Calculated properties

With PBEsol ΔSCF on r²SCAN geometries, we obtain for a Hf atom (bonded to 1 N at 2.03 Å and 5 O at 2.11 to 2.21 Å; bonded to the added N; 3.2 Å into the monoclinic HfO2(010) from the electrode's outer plane) at N on O's site (4.5 Å into the monoclinic HfO2(010) from the electrode's outer plane) in a stack of sandwich of m-phase HfO2(010) between molybdenum (110) slabs (oxygen content raised by 5.6 atoms per nm²) (remark: atoms' shifts narrowly missed their lab check; one small model of the interface; the oxide's binding energies are probably too high) a Fermi-referenced Hf 4f binding energy of the solid minus the vacuum-referenced value for HfF4 gas of -9.06 eV.